Calculated properties

| crystal | case | functional | remark | vibrational frequency in the harmonic approximation [cm^-1] |
|---|---|---|---|---|
| a-SiO<sub>2</sub> (4.1 OH/nm²) | loss peak (mostly the O-H stretch of hydrogen-bonded OH bonded to Si) in the infrared difference spectrum (after less before, reacting groups only, field normal to the surface, 20 cm-1 line width) of the step O-H* + O-HfBr3* → (O)2HfBr2* + HBr (earlier: HfBr4 binds at O-H and loses Br as HBr), lateral cell size 1.5 nm² | r2SCAN+rVV10 | such values missed their lab check in r2SCAN+rVV10; one small patch, and a learned potential made the glass; the product may have lower forms | 3518 |